isolated slab with 4 metal-atom layers built from bulk ferroelectric Pca21 HfO2 in the (011) orientation, bare slab, polar direction along c; r²SCAN+rVV10 (remark: not checked against measurements; it may have no barrier to the lower form; only metastable); spacing between cation layers 1 and 2 (counted from the polarization's positive face): 1.639 Å; spacing between cation layers 2 and 3 (counted from the polarization's positive face): 1.939 Å; spacing between cation layers 3 and 4 (counted from the polarization's positive face): 1.507 Å
substrate-free ZrO2 film 8 cation layers thick, cut parallel to the (101) plane of the tetragonal P42/nmc crystal, indices in the a, b, c = 3.6, 3.6, 5.2 Å setting, adsorbate-free; r²SCAN+rVV10 (remark: not checked against measurements); spacing between cation layers 1 and 2 (counted from the surface, mean of both faces): 2.905 Å; spacing between cation layers 2 and 3 (counted from the surface, mean of both faces): 2.952 Å; spacing between cation layers 3 and 4 (counted from the surface, mean of both faces): 2.954 Å; spacing between cation layers 4 and 5 (counted from the surface, mean of both faces): 2.956 Å
suspended 4-cation-layer-thick TiO2 membrane cut parallel to the (101) plane of anatase (I41/amd), 2×1 surface unit cell, area 39 Å², NH3 adsorbed on both sides, 2 on each; r²SCAN+rVV10 (remark: not checked against measurements); spacing between cation layers 1 and 2 (counted from the surface, mean of both faces): 3.523 Å; spacing between cation layers 2 and 3 (counted from the surface, mean of both faces): 3.497 Å
substrate-free Hf0.5Zr0.5O2 film 8 cation layers thick, cut parallel to the (112) plane of the tetragonal P42/nmc crystal, (hkl) in the 3.6 × 3.6 × 5.2 Å cell setting, Hf/Zr ordered in alternate planes, 1×2 in-plane supercell, no adsorbates; r²SCAN+rVV10 (remark: not checked against measurements; the film left that phase as it relaxed, and what it became depends on the search); spacing between cation layers 1 and 2 (counted from the surface, mean of both faces): 1.303 Å; spacing between cation layers 2 and 3 (counted from the surface, mean of both faces): 2.224 Å; spacing between cation layers 3 and 4 (counted from the surface, mean of both faces): 1.490 Å; spacing between cation layers 4 and 5 (counted from the surface, mean of both faces): 2.128 Å
free-standing α-Ga2O3(0001) thin film (corundum, R-3c, 6 cation layers), orientation given for a 5.0 × 5.0 × 13.4 Å bulk cell, each surface carrying 1 adsorbed H2O per 22 Å²; r²SCAN+rVV10 (remark: not checked against measurements); spacing between cation layers 1 and 2 (counted from the surface, mean of both faces): 2.077 Å; spacing between cation layers 2 and 3 (counted from the surface, mean of both faces): 2.290 Å; spacing between cation layers 3 and 4 (counted from the surface, mean of both faces): 2.232 Å
isolated Al2O3(-201) slab of 4 cation layers built from the θ phase (C2/m), indices in the a, b, c = 11.8, 2.9, 5.6 Å setting, adsorbate-free; r²SCAN+rVV10 (remark: not checked against measurements; the film left that phase as it relaxed, and what it became depends on the search); spacing between cation layers 1 and 2 (counted from the surface, mean of both faces): 1.566 Å; spacing between cation layers 2 and 3 (counted from the surface, mean of both faces): 2.852 Å
unsupported (10-10) nanosheet of 6 cation layers taken from the wurtzite polymorph of AlN (P6_3mc), 2×1 surface unit cell, area 31 Å², H2O adsorbed on both sides, 2 on each; r²SCAN+rVV10 (remark: not checked against measurements); spacing between cation layers 1 and 2 (counted from the surface, mean of both faces): 2.700 Å; spacing between cation layers 2 and 3 (counted from the surface, mean of both faces): 2.688 Å; spacing between cation layers 3 and 4 (counted from the surface, mean of both faces): 2.687 Å